First-principles data

[MACE-MPA-0+D3(BJ) (machine-learned potential)] hexagonal WMoS2Se2 (P-6m2), Sb_W, 1 in every 4 substituted: substitutional energy = 4.16 eV
[LDA] orthorhombic ordered K0.6Na0.4Cl (Immm) (remark: doubtful: it includes the strain energy of another functional's geometry): formation energy per atom = -2.19 eV per atom
[PBE] rhombohedral LaGaO3 (R-3c), F substituting for O, 16.7% F: a = 5.765 Å, lattice parameter c = 14.09 Å, average distance from the dopant site to its 2 nearest neighbors = 2.374 Å, change in average atomic volume = 11.37 %
[PBE+D3(BJ)] trigonal In2Ga6TeSe7 (P3m1), Sn_Ga (site 2 of 6), 5.56% Sn substitution: a = 3.887 Å, lattice parameter c = 32.38 Å, average distance from the dopant site to its 4 nearest neighbors = 2.793 Å, change in average atomic volume = 0.542 %